DFT results

1. gas-phase dissociative ionization e⁻ + WOF4(OMe2) → WOF4 + Me2O⁺ + 2 e⁻: PBE0-D3(BJ)//ωB97X-D3(BJ) (remark: not checked against measurements) 0 K thermochemical threshold energy 10.41 eV
2. the reaction cyclo[C(CHC)CHCHCHCH]* → CHCHCHCHCCHC* on Rh(111): optB88-vdW//rev-vdW-DF2 (remark: the same calculation in rev-vdW-DF2 missed its lab check) E_TS − E_IS, with the adsorbed reactant as initial state 1.20 eV
3. a-InGaZnO4, O atom (bonded to 3 In and 1 Ga; 3.69 Å from the defect) at interstitial H (charge +1; as a hydroxyl; nearest metals Ga at 2.5 Å, In at 2.6 Å, In at 2.7 Å, In at 2.9 Å and Ga at 2.9 Å): r2SCAN (remark: not checked against measurements; a learned potential made the glass; includes a lasting rearrangement of the glass; without the cell's charged background, about 0.2 eV higher per unit of positive charge; with the core hole its sign may differ) initial-state contribution to the O 1s binding energy shift from the average over O atoms in the defect-free film 0.16 eV, defect-induced initial-state shift in the O 1s binding energy of the same atom 0.04 eV
4. (Al, H) co-doped rutile TiO2 (1 Ti-site Al and 1 interstitial H in 8 f.u.), lowest-energy config. found, (110) film, ε_biaxial = 0%, SG P1: r2SCAN+rVV10 (remark: not checked against measurements) avg. bond distance for Al 1.916 angstrom, shortest bond distance involving aluminum 1.888 angstrom, effective coordination number (ECoN) of Al 6, maximum displacement of aluminum atoms from their ideal sites 0.02 angstrom, avg. bond distance for Ti 1.945 angstrom, shortest bond distance involving titanium 1.828 angstrom
5. gas-phase ion-pair formation e⁻ + InMe3(PH3) → InMe3⁻ + PH3⁺ + e⁻: B2GP-PLYP-D3(BJ)//ωB97X-D3(BJ) (remark: not checked against measurements) 0 K thermochemical threshold energy 9.84 eV
6. gaseous Ir(MeCp)(CO), name: carbonyl(methylcyclopentadienyl)iridium: ωB97M-V//ωB97X-D3(BJ) (remark: a ground state's spin is unsure) ΔE for cation relaxation from the neutral equilibrium structure -0.34 eV, anion relaxation energy (E_relaxed − E_neutral geometry) -0.25 eV
7. otherwise H-covered Ge(001)-2×1, reaction Ge2H6(g) → GeH3* + GeH3* (dissociative adsorption; GeH3 goes to the Sn atom and GeH3 to the Ge atom) at the two atoms of one dimer (bare Ge and bare Sn), 2.56 nm² cell: transition-state theory on r2SCAN+rVV10 (remark: this method missed its lab check on barriers; a lower path may exist) decadic logarithm of the rate per available site in 1/s, from the gas phase over the barrier, at 1 Torr and 300 °C -3.5, decadic logarithm of the rate per available site in 1/s, from the gas phase over the barrier, at 1 Torr and 400 °C -2.7, decadic logarithm of the rate per available site in 1/s, from the gas phase over the barrier, at 1 Torr and 500 °C -2.1, log10 of the rate constant in s⁻¹ from the adsorbed state at 300 °C 3.1, log10 of the rate constant in s⁻¹ from the adsorbed state at 400 °C 4.5, log10 of the rate constant in s⁻¹ from the adsorbed state at 500 °C 5.6
8. the reaction Ti(NH)Cl2* + H* → Ti(NH)Cl* + HCl* on N/Ti-terminated TiN(100): r2SCAN+rVV10//rev-vdW-DF2 (remark: the same calculation in rev-vdW-DF2 missed its lab check; the path may rise further; a much lower path may exist; only an estimate, as no saddle converged; a reactant or product has no intact minimum) E_a relative to separately adsorbed reactants 2.73 eV
9. titanium trialuminide (I4/mmm), V_Al–V_Ti complex, D0_22 structure: r2SCAN + transition-state theory with r2SCAN vibrations (remark: this method missed its lab check on diffusion in compounds; uses lower magnetic states in which it wasn't relaxed) lg D of the defect itself, ⊥ c, 300 °C, D in cm² s⁻¹ -14.4
10. 2 ML of pseudomorphic Rh on Ir(111): PBEsol (remark: the added element's arrangement is assumed) ε_d (surface-layer Rh, E_F = 0) -1.76 eV
11. an isolated pair of neutral Na and Re atoms, lowest electronic state found, spin-unrestricted: scalar-relativistic r2SCAN spin-squared expectation value ⟨S²⟩ at 0.6 Å 2.19, spin-squared expectation value ⟨S²⟩ at 0.7 Å 2.12, spin-squared expectation value ⟨S²⟩ at 0.8 Å 2.06, spin-squared expectation value ⟨S²⟩ at 0.9 Å 2.02, spin-squared expectation value ⟨S²⟩ at 1 Å 2.03, spin-squared expectation value ⟨S²⟩ at 1.1 Å 2.02
12. Pt5AgSi (P4/mmm), r²SCAN geometry: r2SCAN ballistic conductance per unit area across the (001) plane 0.877 ×10¹⁵ S/m², ballistic conductance per unit area across the (100) plane 0.881 ×10¹⁵ S/m², ballistic conductance per unit area across the (110) plane 0.867 ×10¹⁵ S/m², ballistic conductance per unit area across the (101) plane 0.918 ×10¹⁵ S/m², ballistic conductance per unit area across the (111) plane 0.872 ×10¹⁵ S/m²
13. clean molybdenum (110) surface, reaction MoCl5 → MoCl4* + Cl* at a full inhibitor layer of HCOOH (bound by HCOOH → CHO2* + ½ H2; 7.2 per nm²), 1.54 nm² supercell, gas pressure 10 Pa: transition-state theory on r2SCAN+rVV10 (remark: not checked against measurements; each molecule is taken to wait as the bound ion; the adsorbed precursor is ionized, so this holds only at about one per cell; the inhibitors move aside, over an unknown barrier; with estimated vibrations) log₁₀ of the Arrhenius prefactor for the surface reaction starting from the adsorbed state, in s⁻¹, at 400 °C 12.0, log10[k(400 °C)/s⁻¹] for the adsorbed precursor state reacting -3.3
14. H3O⁺-assisted Si–O bond scission of Si(OH)F2-OH by aqueous HF, reactants plus 3 explicit H2O, preformed etchant complex conc. 1 M, associative mechanism: LC-ωPBE-D3(BJ)/SMD//B3LYP-D4 (remark: this method missed its lab check) free energy of the product complex with respect to the isolated reactants at 25 °C 24.9 kJ/mol
15. AlN (wurtzite), Mg content 8.33% and Hf content 8.33% of cation sites, (0001) film, ε_xx = ε_yy = -3%, single SQS cell (Al40Mg4Hf4N48), single ferroelectric domain: r2SCAN (remark: not checked against measurements) e33 1.24 C m⁻², e31 -0.79 C m⁻², e15 -0.53 C m⁻², effective piezoelectric stress coefficient e31,f of a clamped film -1.18 C m⁻²
16. Ru(0001), with a quarter layer of O in hcp hollows (2×2), Mo atom (bonded to 2 O and 2 Cl, and to O of the surface) of intact adsorbed MoO2Cl2, coverage 0.99 per nm²: RPBE ΔSCF on r2SCAN+rVV10 geometries (remark: its lab check passed, but had no case like this; its calibration, in a metal, may not carry over; at best metastable, as a reacted form is lower; about the mean of a spin-split line; less sure for a transition metal in a compound) Mo 3d5/2 BE (vs. E_F, one-point calibration to experiment) 229.33 eV